Simulation summary

Crystal, Method, Remark, Decadic logarithm of k∞ in s⁻¹ at a temperature of 200 °C, Decadic logarithm of k∞ in s⁻¹ at a temperature of 300 °C, Decadic logarithm of k∞ in s⁻¹ at a temperature of 400 °C
gas-phase reaction Mo(OMe)6 → MoH(OMe)5 + HCHO, transition-state theory on CCSD(T)//PBE0-D3(BJ), not checked against measurements, -9.8, -5.8, -3.0